DFT results

* Sr₃V₂TlO₈ (space group Aem2, no. 39): PBE+U formation energy -2.6 eV/atom
* LaLuIn₂O₆ (space group R32, no. 155): HSE06 calculated band gap 4.2 eV
* Mg (space group Im-3m): rSCAN (remark: doubtful: it includes the strain energy of another functional's geometry) energy relative to the hcp structure 30.69 meV/atom
* PtNi₃Ge₄ (space group P4/mmm, no. 123): PET-OMat-S (machine-learned potential) volume 14 Å³/atom
* CoPd₃GeSi₃ (space group Pm, no. 6): r²SCAN volume 14 Å³/atom
* full-Heusler MnFe₂Ge: PET-OMat-S (machine-learned potential) (remark: not the ground state) volume 11 Å³/atom
* Sc4InN5 (space group R-3m), -1.6% biaxial strain in the (0001) plane: SevenNet-0 (machine-learned potential) energy relative to the unstrained cell 6.873 meV/atom, mean in-plane stress, positive in tension -5.900 GPa
* KNaPt₄Se₃S₃ (space group Cm, no. 8), +0.8% biaxial strain in the (001) plane: HSE06@PBE calculated band gap 1.7 eV
* CsKY2Cd2N4 (space group I-42m), -0.8% biaxial strain in the (001) plane: r²SCAN+rVV10 mean electron effective mass 0.25 m_e
* IrRh (space group P4/mmm, no. 123), -1.5% biaxial strain in the (001) plane: vdW-DF-cx lowest optical phonon at the zone centre (negative if imaginary) 171.7 cm⁻¹
* weberite-type Y₃TaO₇ (space group C222₁, no. 20), +3% biaxial strain in the (001) plane: PBEsol calculated band gap 3.5 eV
* Sr₂Ag₂AsSb (space group P-6m2, no. 187): PET-MAD-S 1.6 (machine-learned potential) formation energy -0.9 eV/atom
* alpha-tellurium dioxide (space group P4₁2₁2, no. 92), -3.6% uniaxial strain along [110], other dimensions held: HSE06@PBE calculated band gap 3.8 eV; vs measured: unstrained TeO2 (α, P41212): optical gap = 3.75 eV
* 2H-tungsten diselenide (space group P6₃/mmc, no. 194), +2.4% biaxial strain in the (0001) plane, other dimensions held: GW (G0W0 from PBE) (remark: doubtful) calculated band gap 1.1 eV; vs measured: WSe2 (P63/mmc): band gap = 1.2 eV (n-type)
* HfTe2 (space group P-3m1), +3.6% biaxial strain in the (0001) plane: r²SCAN calculated band gap 0.0 eV
* Hg₄S₂SeTe (space group P3m1, no. 156): PBE lowest optical phonon at the zone centre (negative if imaginary) 17.51 cm⁻¹